Simulation summary

Within HSE06@PBE, a freestanding sheet of GeSSe (on the lattice of SnSSe) (remark: doubtful) is found to have a valence band maximum below the vacuum level of 7.12 eV.
A freestanding sheet of silicon phosphide (SiP) (+2% biaxial strain in its plane) was studied in HSE06@PBE, where its valence band maximum below the vacuum level equals 6.11 eV.
A sheet of TlI (+1.5% biaxial strain in its plane) was studied in DFT-r2SCAN, where its valence band maximum below the vacuum level equals 5.61 eV.
A freestanding sheet of Bi<sub>2</sub>InSbTe<sub>6</sub> was studied in DFT-PBE (remark: doubtful), where its valence band maximum below the vacuum level equals 5.15 eV.
A freestanding sheet of Bi<sub>3</sub>SbS<sub>3</sub>Te<sub>3</sub> (-2% biaxial strain in its plane) was studied in DFT-PBE (remark: doubtful), where its valence band maximum below the vacuum level equals 5.46 eV.
A freestanding sheet of antimony triselenide (Sb<sub>2</sub>Se<sub>3</sub>) was studied in DFT-HSE06, where its valence band maximum below the vacuum level equals 5.87 eV.
Within revPBE, a sheet of MoSSe (remark: doubtful) is found to have a valence band maximum below the vacuum level of 5.15 eV.
Within DFT-PBE, a sheet of BiSbGa2Te6 (+1.5% biaxial strain in its plane) (remark: doubtful) is found to have a valence band maximum below the vacuum level of 5.03 eV.